Simulation summary

At the DFT-PBE level, GaInAsSb(11-20) surface (space group P3m1, #156) (slab thickness = 4.4 Å) shows an ionization energy of 5.2 eV.
At the DFT (LDA) level, a Ga_Si center (site 2 of 3) in ordered Ge0.7Si0.3 (space group Cm, #8) (1/9 substitution) (remark: doubtful: it includes the strain energy of another functional's geometry) shows a substitution energy of 0.2 eV.